Relaxed structures from a DFT study of Ru on Zn's site in Zn4SeS3 (P-43m)

They can include metastable forms and reference structures, such as a clean host or a free molecule. Learned potentials proposed many of the starting structures, and made any amorphous part.

A periodic cell (RuS18Se6Zn23, charge +3, net moment 1 μB), relaxed in DD-RSH-CAM with forces of up to 0.16 eV/Å left:
48
Lattice="-5.4591 -5.4591 5.4591 -5.4591 5.4591 5.4591 -5.4591 0 -10.9182" pbc="T T T"
Zn -6.951 1.302 -6.801
Se -10.906 0.007 -5.455
Se -5.466 0.002 -5.462
S -8.193 2.743 -5.482
Se -10.811 -5.385 -5.366
S -8.273 -2.795 -5.371
Zn -9.511 1.4 -4.063
Ru -9.472 -4.054 -4.049
Zn -6.799 -1.352 -3.962
S -10.791 -2.807 -2.837
S -8.183 0.021 -2.739
S -2.712 -0.01 -2.71
S -10.928 2.749 -2.749
S -5.47 2.734 -2.735
Zn -12.247 1.298 -1.508
Zn -9.404 -1.367 -1.361
Zn -4.057 -1.387 -1.388
Zn -6.842 1.406 -1.389
Zn -6.77 -3.947 -1.34
Zn -9.589 3.993 -1.335
S -8.197 -2.757 0.017
Se -10.893 -0.001 -0.034
Se -5.471 -0.012 -0.004
S -8.173 2.75 -0.022
Zn -12.225 -1.471 1.303
Zn -9.517 -4.071 1.437
Zn -6.861 -1.396 1.395
Zn -9.463 1.394 1.384
Zn -4.13 1.406 1.4
Zn -6.861 4.077 1.392
Zn -1.48 -1.433 1.457
S -13.728 0.06 2.635
S -5.45 -2.775 2.698
S -8.173 -0.005 2.723
S -2.766 -0.006 2.727
S -10.878 2.721 2.703
S -5.475 2.764 2.749
Zn -6.945 -3.961 3.981
Zn -9.516 -1.389 4.024
Zn -4.175 -1.371 3.987
Zn -6.865 1.399 4.041
Se -10.933 -0.02 5.417
S -8.159 2.75 5.443
S -8.227 -2.755 5.459
Zn -6.925 -1.368 6.735
Zn -9.521 1.396 6.779
S -8.191 -0.009 8.142
Zn -9.46 -1.429 9.444

A periodic cell (RuS18Se6Zn23, charge +2), relaxed in DD-RSH-CAM with forces of up to 0.36 eV/Å left:
48
Lattice="-5.4591 -5.4591 5.4591 -5.4591 5.4591 5.4591 -5.4591 0 -10.9182" pbc="T T T"
Zn -6.891 -1.421 -9.484
Zn -6.897 1.327 -6.835
Se -5.462 -0.011 -5.457
S -8.183 2.727 -5.487
Se -10.846 -5.39 -5.401
S -8.242 -2.798 -5.396
Ru -9.503 -4.062 -4.067
Zn -9.514 1.396 -4.068
Zn -6.825 -1.376 -3.994
S -10.838 -2.805 -2.806
S -8.185 0.012 -2.737
S -2.71 0.004 -2.712
S -10.931 2.728 -2.737
Zn -12.289 1.327 -1.46
Zn -6.813 -3.99 -1.375
Zn -9.442 -1.382 -1.38
Zn -4.055 -1.384 -1.393
Zn -6.848 1.406 -1.394
Zn -9.57 4.016 -1.369
S -8.197 -2.749 0.007
Se -10.906 -0.01 -0.027
Se -5.467 -0.003 -0.004
S -8.178 2.753 -0.021
Zn -12.272 -1.444 1.331
Zn -9.52 -4.065 1.428
Zn -6.859 -1.397 1.391
Zn -9.486 1.399 1.38
Zn -4.099 1.404 1.401
Zn -6.859 4.081 1.393
S -5.45 -2.757 2.702
S -10.935 -2.717 2.722
S -8.178 0.001 2.716
S -2.745 -0.017 2.728
S -13.708 0.072 2.654
S -10.889 2.726 2.713
S -5.466 2.761 2.74
Zn -6.89 -3.999 4.025
Zn -9.518 -1.386 4.032
Zn -4.138 -1.385 4.011
Zn -6.862 1.404 4.04
Se -10.931 -0.006 5.424
S -8.161 2.751 5.447
S -8.214 -2.743 5.451
Se -5.452 0.007 5.451
Zn -6.892 -1.386 6.767
Zn -9.516 1.398 6.799
S -8.186 -0.018 8.15
Zn -9.474 -1.42 9.474

A periodic cell (RuS18Se6Zn23, charge +1, net moment 1 μB), relaxed in DD-RSH-CAM with forces of up to 0.17 eV/Å left:
48
Lattice="-5.4591 -5.4591 5.4591 -5.4591 5.4591 5.4591 -5.4591 0 -10.9182" pbc="T T T"
Zn -6.858 -1.383 -9.49
Zn -6.951 1.331 -6.777
S -8.115 -2.827 -5.514
Se -10.911 -0.051 -5.452
Se -10.84 -5.365 -5.376
Se -5.459 -0.015 -5.448
S -8.22 2.737 -5.438
Zn -9.519 1.363 -4.061
Ru -9.511 -3.895 -4.047
Zn -6.826 -1.429 -4.047
S -10.892 2.737 -2.76
S -10.991 -2.811 -2.667
S -8.193 -0.048 -2.745
S -2.709 -0.002 -2.708
S -5.492 2.742 -2.746
Zn -12.237 1.328 -1.498
Zn -6.847 -4.03 -1.408
Zn -14.957 -1.379 -1.394
Zn -9.5 -1.434 -1.386
Zn -4.051 -1.394 -1.386
Zn -6.867 1.382 -1.416
Zn -9.534 4.082 -1.42
S -8.19 -2.757 0.01
Se -10.892 -0.013 -0.019
Se -5.467 0.002 -0.003
S -8.183 2.756 -0.043
Zn -9.523 -4.065 1.425
Zn -12.317 -1.386 1.363
Zn -6.861 -1.399 1.392
Zn -9.487 1.407 1.375
Zn -4.096 1.405 1.417
Zn -6.858 4.063 1.393
S -13.723 0.109 2.627
S -5.461 -2.755 2.707
S -8.181 0.003 2.723
S -2.761 -0.022 2.741
S -10.885 2.718 2.726
S -5.465 2.76 2.764
Zn -9.528 -1.398 4.034
Zn -4.08 -1.445 4.043
Zn -6.869 -4.029 4.057
Zn -6.846 1.379 4.07
Se -10.934 -0.004 5.428
S -8.223 -2.746 5.453
S -8.147 2.75 5.46
Zn -6.893 -1.432 6.832
Zn -9.516 1.402 6.815
S -8.193 -0.015 8.155

A periodic cell (RuS18Se6Zn23, net moment 2 μB), relaxed in DD-RSH-CAM:
48
Lattice="-5.4591 -5.4591 5.4591 -5.4591 5.4591 5.4591 -5.4591 0 -10.9182" pbc="T T T"
Zn -6.827 -1.361 -9.506
Zn -6.892 1.384 -6.831
S -8.173 -2.733 -5.55
Se -5.451 -0.01 -5.465
Se -10.852 -5.356 -5.393
S -8.199 2.73 -5.443
Zn -6.864 -1.421 -4.092
Zn -9.518 1.382 -4.064
Ru -9.461 -3.979 -4.004
S -11.007 -2.739 -2.724
S -5.467 -2.733 -2.731
S -8.196 -0.033 -2.74
S -2.706 -0.005 -2.71
S -10.896 2.733 -2.745
S -5.447 2.7 -2.731
Zn -6.858 -4.083 -1.404
Zn -14.96 -1.359 -1.366
Zn -9.551 -1.425 -1.415
Zn -4.065 -1.398 -1.399
Zn -12.286 1.39 -1.438
Zn -6.867 1.378 -1.41
Zn -9.502 4.036 -1.384
S -8.199 -2.746 -0.017
Se -10.918 -0.009 -0.005
Se -5.461 0.002 0.005
S -8.174 2.708 0.017
Zn -9.504 -4.082 1.401
Zn -12.295 -1.424 1.403
Zn -6.881 -1.397 1.381
Zn -9.525 1.391 1.404
Zn -4.074 1.42 1.406
Zn -6.846 4.057 1.404
S -5.477 -2.723 2.707
S -13.621 -0.064 2.746
S -8.188 0.003 2.734
S -2.74 0.012 2.717
S -5.447 2.758 2.767
Zn -9.531 -1.399 4.049
Zn -4.073 -1.394 4.027
Zn -6.849 -4.038 4.07
Zn -6.852 1.4 4.068
S -8.208 -2.727 5.449
Se -10.907 0.002 5.465
Se -5.461 -0.016 5.457
S -8.159 2.763 5.463
Zn -6.891 -1.393 6.846
Zn -9.512 1.426 6.847
S -8.198 0.016 8.177

A periodic cell (RuS18Se6Zn23, charge -1, net moment 3 μB), relaxed in DD-RSH-CAM with forces of up to 0.19 eV/Å left:
48
Lattice="-5.4591 -5.4591 5.4591 -5.4591 5.4591 5.4591 -5.4591 0 -10.9182" pbc="T T T"
Zn -9.49 -1.387 -6.866
Zn -6.86 1.419 -6.861
S -8.145 -2.679 -5.522
Se -5.447 0.008 -5.472
S -8.201 2.727 -5.451
Zn -6.867 -1.398 -4.094
Zn -9.521 1.39 -4.065
Ru -9.479 -4.021 -4.018
Zn -12.325 -1.388 -4.033
S -2.736 -0.005 -2.751
S -10.982 -2.679 -2.686
S -5.469 -2.718 -2.726
S -13.66 0.016 -2.714
S -8.189 -0.005 -2.73
S -10.905 2.725 -2.745
S -5.44 2.71 -2.735
Zn -6.871 -4.082 -1.413
Zn -9.553 -1.399 -1.409
Zn -4.053 -1.406 -1.406
Zn -12.311 1.422 -1.397
Zn -6.862 1.394 -1.407
Zn -9.504 4.053 -1.403
S -8.183 -2.718 -0.014
Se -10.92 0.011 0.016
Se -5.456 -0.007 -0.006
S -8.191 2.703 0.017
Zn -9.509 -4.062 1.372
Zn -12.32 -1.404 1.41
Zn -6.861 -1.402 1.397
Zn -9.537 1.397 1.418
Zn -4.041 1.401 1.376
Zn -6.852 4.046 1.398
S -5.469 -2.715 2.739
S -8.189 -0.004 2.736
S -2.72 0.015 2.704
S -5.448 2.706 2.717
S -13.597 -0.067 2.778
Zn -6.842 -4.092 4.068
Zn -9.524 -1.406 4.063
Zn -6.852 1.396 4.069
Zn -4.082 4.072 4.078
S -8.171 -2.722 5.445
Se -10.912 0.001 5.471
Se -5.462 -0.013 5.455
S -8.203 2.714 5.467
Zn -6.835 4.072 6.832
Zn -9.53 1.402 6.884
Se -10.918 0.001 10.912

A periodic cell (RuS18Se6Zn23, charge -3, net moment 1 μB), relaxed in DD-RSH-CAM:
48
Lattice="-5.4591 -5.4591 5.4591 -5.4591 5.4591 5.4591 -5.4591 0 -10.9182" pbc="T T T"
Zn -6.794 -1.349 -9.507
Zn -6.875 1.381 -6.912
Zn -9.446 -1.488 -6.732
Se -5.36 0.037 -5.528
S -8.23 2.673 -5.499
S -8.174 -2.789 -5.351
Se -10.782 -5.308 -5.212
Zn -6.808 -1.379 -4.147
Zn -9.535 1.415 -4.021
Ru -9.381 -3.924 -3.504
S -11.238 -2.634 -2.806
S -8.118 0.051 -2.779
S -10.959 2.696 -2.688
S -5.399 2.661 -2.728
S -2.657 -0.028 -2.644
Zn -7.386 -3.71 -1.912
Zn -9.199 -1.913 -1.904
Zn -9.444 4.03 -1.469
Zn -4.053 -1.418 -1.374
Zn -6.856 1.412 -1.388
Zn -15.031 -1.298 -1.273
Zn -12.319 1.364 -1.259
Se -10.743 -0.142 -0.188
Se -5.457 0.001 0.047
S -8.171 2.706 0.048
S -8.112 -2.673 0.206
Zn -12.158 -1.498 1.224
Zn -9.584 1.316 1.343
Zn -6.805 4.122 1.346
Zn -9.412 -4.091 1.431
Zn -4.055 1.417 1.446
Zn -6.843 -1.36 1.547
S -13.477 -0.307 2.625
S -2.781 -0.056 2.749
S -10.847 2.759 2.685
S -5.457 -2.724 2.835
S -8.209 0.059 2.804
S -5.45 2.791 2.758
Zn -9.636 -1.328 4.087
Zn -6.849 1.451 4.092
Zn -6.793 -4.099 4.214
Se -11.059 0.154 5.345
S -8.285 -2.705 5.426
Se -5.47 0.002 5.468
S -8.184 2.748 5.517
Zn -7.038 -1.291 6.831
Zn -9.635 1.397 6.842
S -8.295 0.087 8.228

A periodic cell (RuS18Se6Zn23, charge +4, net moment 2 μB), relaxed in DD-RSH-CAM with forces of up to 0.29 eV/Å left:
48
Lattice="-5.4591 -5.4591 5.4591 -5.4591 5.4591 5.4591 -5.4591 0 -10.9182" pbc="T T T"
Zn -6.983 1.27 -6.761
Se -5.459 0.003 -5.456
S -8.197 2.745 -5.467
Se -10.804 -5.348 -5.352
Se -10.889 0.009 -5.437
S -8.278 -2.825 -5.337
Ru -9.481 -4.05 -4.038
Zn -9.508 1.407 -4.047
Zn -6.764 -1.314 -3.908
S -10.775 -2.84 -2.829
S -8.184 0.034 -2.726
S -2.715 -0.01 -2.701
S -10.925 2.748 -2.74
S -5.464 2.73 -2.716
Zn -12.223 1.272 -1.522
Zn -4.054 -1.381 -1.379
Zn -6.835 1.411 -1.372
Zn -6.748 -3.919 -1.31
Zn -9.355 -1.312 -1.295
Zn -9.608 3.948 -1.287
S -8.2 -2.762 0.035
Se -10.899 0.012 -0.003
Se -5.476 -0.021 0.004
S -8.161 2.746 -0.004
Zn -12.194 -1.507 1.298
Zn -6.863 -1.394 1.407
Zn -9.444 1.398 1.409
Zn -4.151 1.41 1.396
Zn -6.864 4.09 1.403
Zn -9.518 -4.073 1.456
Zn -1.519 -1.487 1.493
S -13.733 0.104 2.637
S -5.444 -2.781 2.706
S -8.166 -0.01 2.739
S -2.76 0.005 2.713
S -10.871 2.721 2.712
S -5.489 2.762 2.755
Zn -4.211 -1.324 3.942
Zn -6.981 -3.931 3.956
Zn -9.517 -1.384 4.031
Zn -6.861 1.39 4.053
Se -10.939 -0.025 5.42
S -8.16 2.744 5.441
S -8.229 -2.759 5.474
Zn -6.975 -1.314 6.701
Zn -9.533 1.397 6.767
S -8.208 0.004 8.154
Zn -9.425 -1.486 9.403

A periodic cell (RuS18Se6Zn23, charge -4), relaxed in DD-RSH-CAM with forces of up to 0.14 eV/Å left:
48
Lattice="-5.4591 -5.4591 5.4591 -5.4591 5.4591 5.4591 -5.4591 0 -10.9182" pbc="T T T"
Zn -6.658 1.39 -6.827
S -8.307 -2.447 -5.793
S -8.171 2.715 -5.533
Se -10.902 0.058 -5.439
Se -5.622 -0.133 -5.245
Ru -8.913 -4.068 -4.083
Zn -4.098 1.345 -4.073
Zn -12.169 -1.475 -3.986
Zn -9.475 1.496 -4.001
Zn -12.103 4.089 -3.999
Zn -7.3 -1.944 -3.801
S -10.739 -2.851 -2.806
S -8.151 0.032 -2.731
S -2.595 0.046 -2.731
S -11.036 2.546 -2.66
Zn -7.312 -3.768 -2.039
Zn -9.466 -1.459 -1.455
Zn -6.785 1.466 -1.491
Zn -3.894 -1.361 -1.386
Zn -9.801 3.85 -1.209
Zn -12.866 0.992 -0.762
S -8.162 -2.811 -0.011
Se -10.731 -0.074 0.018
Se -5.405 0.012 -0.036
S -8.125 2.661 0.04
Se -16.163 0.083 0.089
Zn -12.916 -0.77 1.043
Zn -6.849 -1.445 1.298
Zn -3.995 1.453 1.326
Zn -6.791 4.136 1.271
Zn -9.428 1.337 1.45
S -5.436 -2.739 2.627
S -2.641 0.11 2.64
S -10.873 -2.7 2.665
S -5.485 2.71 2.655
S -8.079 -0.072 2.759
S -10.643 2.752 2.778
S -13.816 -0.323 3.061
Zn -4.164 -1.193 3.837
Zn -9.564 -1.413 4.045
Zn -4.124 4.023 4.036
Zn -6.705 -4.077 4.119
Zn -6.856 1.416 4.077
Se -10.931 0.111 5.322
S -8.106 -2.685 5.424
S -8.079 2.779 5.528
Zn -9.463 1.323 6.802
S -8.175 -0.094 8.164

A periodic cell (RuS18Se6Zn23, net moment 4 μB), relaxed in DD-RSH-CAM:
48
Lattice="-5.4591 -5.4591 5.4591 -5.4591 5.4591 5.4591 -5.4591 0 -10.9182" pbc="T T T"
Zn -6.872 1.4 -6.857
S -8.145 -2.658 -5.512
Se -5.438 0.018 -5.477
S -8.195 2.724 -5.459
Zn -6.835 -1.369 -4.068
Zn -9.52 1.393 -4.064
Ru -9.463 -4.027 -4.008
S -10.971 -2.659 -2.693
S -5.465 -2.724 -2.731
S -8.186 0.003 -2.732
S -2.721 -0.008 -2.728
S -10.915 2.726 -2.739
S -5.438 2.704 -2.728
Zn -6.848 -4.059 -1.393
Zn -9.522 -1.373 -1.383
Zn -4.06 -1.401 -1.4
Zn -12.311 1.402 -1.414
Zn -6.855 1.393 -1.399
Zn -9.522 4.021 -1.376
S -8.187 -2.727 -0.01
Se -10.928 0.014 0.013
Se -5.457 -0.005 -0.001
S -8.183 2.706 0.017
Zn -9.495 -4.067 1.396
Zn -12.287 -1.44 1.389
Zn -6.863 -1.397 1.395
Zn -9.522 1.395 1.416
Zn -4.061 1.404 1.385
Zn -6.855 4.054 1.4
S -5.469 -2.726 2.727
S -8.19 -0.005 2.732
S -2.726 0.013 2.709
S -5.459 2.719 2.723
S -13.592 -0.087 2.776
Zn -4.067 -1.374 4.029
Zn -6.857 -4.061 4.061
Zn -9.521 -1.401 4.057
Zn -6.859 1.397 4.06
Zn -4.064 4.052 4.051
Se -5.471 5.431 5.449
S -8.188 -2.728 5.452
Se -10.916 -0.007 5.462
Se -5.461 -0.002 5.455
S -8.198 2.719 5.455
Zn -6.89 -1.371 6.852
Zn -9.533 1.404 6.859
Zn -6.868 4.049 6.852
S -8.208 0.017 8.194

A periodic cell (RuS18Se6Zn23, charge -2), relaxed in DD-RSH-CAM:
48
Lattice="-5.4591 -5.4591 5.4591 -5.4591 5.4591 5.4591 -5.4591 0 -10.9182" pbc="T T T"
Zn -6.823 -1.376 -9.502
Zn -6.903 1.407 -6.951
Zn -9.498 -1.516 -6.681
Zn -9.596 4.146 -6.741
Se -5.348 0.054 -5.608
S -8.23 2.674 -5.502
Se -10.816 -5.331 -5.222
S -8.221 -2.83 -5.229
Zn -6.769 -1.344 -4.175
Zn -9.554 1.411 -4.019
Ru -9.361 -3.911 -3.484
S -11.2 -2.586 -2.833
S -8.103 0.041 -2.804
S -2.668 -0.03 -2.671
S -10.983 2.687 -2.659
S -5.398 2.656 -2.746
Zn -7.299 -3.74 -1.859
Zn -9.184 -1.859 -1.866
Zn -9.413 4.015 -1.512
Zn -4.051 -1.416 -1.383
Zn -6.84 1.398 -1.393
Zn -12.35 1.333 -1.225
Se -10.724 -0.139 -0.202
Se -5.454 -0.011 0.039
S -8.162 2.718 0.011
S -8.119 -2.683 0.16
Zn -12.121 -1.525 1.186
Zn -9.568 1.327 1.323
Zn -6.802 4.127 1.331
Zn -9.422 -4.102 1.411
Zn -6.84 -1.367 1.526
Zn -4.063 1.389 1.463
S -13.438 -0.266 2.566
S -10.851 2.774 2.654
S -5.459 2.786 2.744
S -5.471 -2.735 2.837
S -2.796 -0.097 2.788
S -8.215 0.046 2.777
Zn -9.629 -1.337 4.078
Zn -6.868 1.453 4.064
Zn -6.823 -4.104 4.206
Se -11.054 0.155 5.326
S -8.297 -2.717 5.443
Se -5.494 0.021 5.466
S -8.195 2.739 5.507
Zn -7.069 -1.263 6.809
Zn -9.642 1.402 6.837
S -8.31 0.087 8.24

A periodic cell (RuS18Se6Zn23, charge -2, net moment 2 μB), relaxed in DD-RSH-CAM:
48
Lattice="-5.4591 -5.4591 5.4591 -5.4591 5.4591 5.4591 -5.4591 0 -10.9182" pbc="T T T"
Zn -6.814 -1.36 -9.513
Zn -6.931 1.364 -6.863
Zn -9.486 -1.473 -6.777
Zn -9.581 4.129 -6.773
Se -5.352 0.059 -5.54
S -8.242 2.696 -5.469
S -8.105 -2.714 -5.417
Se -10.828 -5.339 -5.294
Zn -6.759 -1.339 -4.141
Zn -9.539 1.399 -4.027
Ru -9.355 -3.889 -3.626
S -8.113 0.039 -2.783
S -11.2 -2.652 -2.706
S -2.687 -0.026 -2.682
S -10.96 2.687 -2.704
S -5.419 2.692 -2.739
Zn -7.306 -3.751 -1.85
Zn -9.211 -1.847 -1.845
Zn -4.05 -1.424 -1.382
Zn -6.846 1.409 -1.394
Zn -9.478 3.977 -1.427
Zn -12.31 1.336 -1.308
Se -10.758 -0.132 -0.166
Se -5.452 -0.007 0.026
S -8.172 2.687 0.043
S -8.131 -2.681 0.133
Zn -12.19 -1.457 1.249
Zn -9.571 1.312 1.349
Zn -6.813 4.119 1.338
Zn -9.433 -4.067 1.425
Zn -4.071 1.418 1.434
Zn -6.841 -1.362 1.5
S -13.517 -0.277 2.708
S -2.787 -0.045 2.738
S -10.855 2.757 2.675
S -5.472 2.771 2.748
S -5.469 -2.736 2.8
S -8.207 0.029 2.786
Zn -9.623 -1.336 4.095
Zn -6.865 1.432 4.083
Zn -6.836 -4.093 4.165
Se -11.051 0.145 5.343
S -8.268 -2.71 5.442
Se -5.473 -0.009 5.469
S -8.188 2.736 5.51
Zn -6.988 -1.331 6.84
Zn -9.62 1.381 6.837
S -8.273 0.05 8.214
